Calculated properties

When AgNiMg$_2$ in P4/mmm is calculated with DFT-r2SCAN, the B is 79.3 GPa.

We ran DFT-r2SCAN on Ca$_3$Si$_2$ in P4/mbm and found that its G is 33.3 GPa, its modulus of elasticity is 80.1 GPa, its transverse contraction ratio is 0.20, its density ρ is 2.23 g/cc, its B is 44.6 GPa and its universal anisotropic index is 0.26.

When MnAc$_2$RaS$_5$ in I4/mcm is calculated with r2SCAN+rVV10, the VBM-referenced center of mass of the occupied S 3p partial DOS is -2.27 eV.

When V$_2$Ca$_3$O$_8$ in C2/m is calculated with DFT-r2SCAN, the E(VB) − E(VB−1) is 0.06 eV.

We ran r2SCAN shifted to the HSE06 gap on RhSi$_3$As$_2$ in P1 and found that its refractive index at 589 nm at 30° to the c axis is 4.28, its refractive index at 589 nm in a direction 38° from the a axis is 4.76 and its refractive index at 589 nm for light polarized at 11° to b is 4.86.

When AuRhSr$_3$ in P2$_1$/c is calculated with DFT-r2SCAN, the first-neighbor distance r(Rh–Rh) is 2.71 angstrom, the nearest-neighbour bond length d(Sr–Rh) is 2.99 angstrom and the nearest-neighbour bond length d(Sr–Au) is 3.13 angstrom.

When Ag$_2$TeF$_6$ in P4$_2$/mnm is calculated with DFT-r2SCAN, the theoretical E$_g$ is 2.92 eV.

We ran DFT-r2SCAN on RhPt$_2$Sb in P4/mmm and found that its total DOS at the Fermi energy calculated with SOC is 0.55 per eV per atom.

When C$_{12}$H$_9$F$_6$N$_4$P in P2$_1$ is calculated with r2SCAN+rVV10, the cell volume per atom is 10.6 A^3/atom.

When InBr$_2$Cl in Cm is calculated with r2SCAN+rVV10, the VBM-referenced center of mass of the occupied Cl 3p partial DOS is -1.80 eV.

When SrMn$_3$P$_3$O$_{12}$ in Imma is calculated with r2SCAN+U, the C44 is 39.1 GPa, the C55 is 53.2 GPa and the C66 is 46.9 GPa.

We ran DFT-r2SCAN on La2MgGa in P4/mmm and found that its CIELAB lightness L* is 82, its a* value is 0.00, its b* coordinate in CIELAB colour space is -1 and its metric chroma C*$_{ab}$ is 1.